First-principles data

Q: What does optPBE-vdW give for the P_O defect (site 4 of 4) in triclinic RbSO4F (space group P-1, No. 2) (1 in 16) (remark: doubtful: it includes the strain energy of another functional's geometry)?
A: The substitution energy is -0.20 eV.

Q: What does r²SCAN+rVV10 give for the P_Se defect (site 1 of 2) in monoclinic ordered PbS0.625Se0.375 (space group P2/m, No. 10) (1 in 6) (remark: doubtful: it includes the strain energy of another functional's geometry)?
A: The substitution energy is 1.90 eV.

Task: estimate the r²SCAN+D3(BJ) result for the Ge_In defect (site 3 of 3) in monoclinic ordered In0.75Ga0.25Se (space group Cm, No. 8) (1 in 12).
Answer: substitution energy 1.64 eV

Q: What does DFT-r2SCAN give for the Sc_Hf defect in tetragonal Hf2Ge (space group I4/mcm, No. 140) (1 in 16)?
A: The substitution energy is 0.23 eV.

Task: estimate the DFT-HSE06 result for the Cd_Pd defect in monoclinic Sc3Pd2Zn7 (space group C2/m, No. 12) (1 in 6).
Answer: substitution energy 1.11 eV

Q: What does DFT (LDA) give for the As_S defect (site 5 of 6) in trigonal Cd2Hg3ZnS6 (space group P3m1, No. 156) (1 in 24) (remark: doubtful: it includes the strain energy of another functional's geometry)?
A: The substitution energy is 2.04 eV.

Q: What does HSE06+D3(BJ) give for the As_Se defect (site 1 of 2) in orthorhombic ordered GaSe0.5S0.5 (space group Pmn21, No. 31) (1 in 8) (remark: doubtful: it includes the strain energy of another functional's geometry)?
A: The substitution energy is 1.96 eV.

Q: What does MACE-MPA-0 (machine-learned potential) give for the I_S defect in trigonal La3Se2S (space group P-3m1, No. 164) (1 in 4)?
A: The substitution energy is 2.44 eV.

Q: What does N12 give for the Ir_Cu defect (site 2 of 2) in famatinite-type Cu3AsSe4 (1 in 12)?
A: The substitution energy is 1.14 eV.

Q: What does DFT-r2SCAN give for Al substituting for Co (next to 8 Co, 2 Mo and 2 Ti) in TiMoCo6 (space group P4/mmm) (1 in 24) (remark: doubtful: the reference from which the result counts may be unsound)?
A: The substitution energy is -0.71 eV.

Q: What does r²SCAN+D3(BJ) give for F substituting for O (next to 2 Al and 1 Pt) in PtAlO4 (space group I41md) (1 in 16)?
A: The substitution energy is -1.85 eV.

Task: estimate the DFT-r2SCAN result for the Au_Pd defect (next to 1 In, 6 Pd and 7 Ti) in trigonal Ti2Pd3In (space group P-3m1, No. 164) (1 in 18).
Answer: substitution energy 0.34 eV

Task: estimate the DFT-PBEsol result for the Zn_Hg defect in orthorhombic ordered Mg0.75Hg0.25Se (space group Pmn21, No. 31) (1 in 4).
Answer: substitution energy -0.88 eV

Q: What does BEEF-vdW give for Pt substituting for Ta in TaS2 (space group R-3m) (1 in 8) (remark: doubtful: it includes the strain energy of another functional's geometry)?
A: The substitution energy is 2.96 eV.

Task: estimate the PET-OMat-S (machine-learned potential) result for the Cd_Ca defect in cubic CaGa2O4 (space group Fd-3m, No. 227) (1 in 4).
Answer: substitution energy 3.54 eV

Task: estimate the PBEsol+D3(BJ) result for the S_O defect (site 5 of 5) in triclinic Li4TeO5 (space group P-1, No. 2) (1 in 20) (remark: doubtful: it includes the strain energy of another functional's geometry).
Answer: substitution energy 3.42 eV